Calculated properties

According to rSCAN, orthorhombic ordered Si0.5Ge0.5 [Pmma] ((010) in-plane biaxial strain of -1%) has a lowest zone-centre optic mode frequency (negative when imaginary) of 106.2 cm-1.
According to DFT-PBE, MnS [P63/mmc] (-2.4% uniaxial strain along [11-20]) has a magnetic moment of 0.00 Bohr magnetons per atom.